{"formula": "reduced-density amorphous InGaZnO4 (ρ = 4.75 g cm⁻³)", "case": "H atom (neighbours In at 2.28 Å (which has 5 O); nearest O at 1.90 and 2.48 Å) with the most spin in its sphere at an O vacancy holding two H (charge +1; as two H on metals; the missing O was bonded to 2 In and 1 Ga; nearest metals Ga at 1.7 Å, In at 2.0 Å, In at 2.4 Å, Ga at 3.3 Å and Zn at 3.9 Å)", "xc": "DFT-r2SCAN", "remark": "a learned potential made the glass; the structure isn't a minimum in HSE06; this form is never the stable one in HSE06", "Fermi contact term of the ¹H hyperfine interaction [MHz]": 1088, "¹H HFCC (smallest-magnitude principal component) [MHz]": 1082, "¹H hyperfine interaction along the principal axis of second-strongest coupling [MHz]": 1089, "largest-magnitude principal value of the ¹H hyperfine tensor [MHz]": 1092}